bare Cu(111) versus α-cristobalite SiO2(101) with 4.9 NH2 per nm², initial uptake of tetrakis(ethylmethylamido)hafnium with no inhibitor, precursor at 10 Pa by transition-state theory on optB88-vdW//r²SCAN+rVV10 (no better than guessing on published processes) (remark: r2SCAN+rVV10 missed its lab check on sticking probabilities; first steps on ideal surfaces, not a film's selectivity; the slab has a lower form; this approach missed its lab check on selectivity; uptake on Cu(111) may be too high) => log10 of the uptake rate on Cu(111) over that on aminated cristobalite (150 °C) 1.2, log10 of the uptake rate on Cu(111) over that on aminated cristobalite (250 °C) 2.7, log10 of the uptake rate on Cu(111) over that on aminated cristobalite (350 °C) 3.4